Simulation summary

r²SCAN with spin–orbit coupling run on Cs3Mg2CdF9 in P-3m1, no. 164 finished: E_g (r2SCAN+SOC) = 6.00 eV